{"compound": "surface reaction CHNH_ads → CNH_ads + H_ads on single-crystal Rh(111)", "method": "RPBE//rev-vdW-DF2", "remark": "not checked against measurements", "ΔEr (each adsorbed species calculated separately) [eV]": -0.14}
{"compound": "gaseous Co(iPrCp)2", "method": "PBE0-D3(BJ)", "remark": "a ground state's spin is unsure", "energy of the quartet relative to the doublet [kJ/mol]": 21.6}
{"compound": "amorphous InGaZnO4 (cooled at 270 K/ps)", "system": "O atom (neighbours Ga at 1.88 Å (which has 4 O), Zn at 2.02 Å (4 O), Zn at 2.07 Å (4 O), In at 2.35 Å (5 O); 2.53 Å from the defect) at interstitial H (charge -1; as H on metal; nearest metals Zn at 1.6 Å, In at 1.8 Å, Ga at 2.5 Å, Zn at 3.0 Å and In at 3.2 Å)", "method": "r2SCAN meta-GGA", "remark": "such values missed their lab check; a learned potential made the glass; usually not the lowest form at this charge", "¹⁷O QCC (C_Q) [MHz]": -2.58, "EFG asymmetry parameter η": 0.53}
{"compound": "gaseous benzaldehyde", "system": "C atom (bonded to H, O and C), free molecule", "method": "r2SCAN on r2SCAN+rVV10 geometries", "net Bader charge of the carbon atom in the ground state [e]": 1.00, "Q_Bader of C (final state, incl. core-hole charge) [e]": -0.10}
{"compound": "ruthenium monosilicide (RuSi)", "space_group": "No. 221", "system": "oxygen at an interstitial site, at 1 bar O₂, assuming no compound formation", "method": "r2SCAN+rVV10 on rescaled r2SCAN geometries", "remark": "not checked against measurements", "log10 of the equilibrium concentration of dissolved O in atoms per host atom at 100 °C": -26.3, "log10 of the equilibrium concentration of dissolved O in atoms per host atom at 400 °C": -16.3, "log10 of the equilibrium concentration of dissolved O in atoms per host atom at 800 °C": -11.6}
{"compound": "amorphous Si3N4 with 4.3 NH2 and 4.3 NH per nm²", "system": "surface Si atom (bonded to 3 N, and to O of the adsorbate; 1.4 Å below the adsorbate-free surface's top heavy atom) beside intact adsorbed RuO4, coverage 0.86 per nm²", "method": "r2SCAN ΔSCF on r2SCAN+rVV10 geometries", "remark": "its lab check passed, but had no case like this; one small patch, and a learned potential made the glass; the surface is metastable, as it has a lower form; a bond of the surface opens", "BE(Si 2p3/2) relative to E_vac of the surface prior to adsorption (single-line experimental calibration) [eV]": 105.64, "Si 2p3/2 CLS relative to the substrate component [eV]": 0.41, "Si 2p3/2 CLS in the initial-state approximation, relative to the substrate peak [eV]": 0.14, "Si 2p3/2 final-state shift vs. the substrate line [eV]": 0.27}
{"compound": "TeH(CF₃) → Te(CF₃) + H (gas phase)", "method": "PBE0-D3(BJ)//ωB97X-D3(BJ)", "remark": "not checked against measurements", "D_0 [eV]": 2.68}
{"compound": "adsorbed TiCl₄ on bare Ru(101̄0)", "system": "non-dissociative adsorption, θ = 1.09 nm⁻²", "method": "rev-vdW-DF2", "remark": "the same calculation in r2SCAN+rVV10 missed its lab check", "ΔE_ads (negative means binding) [eV]": -4.21}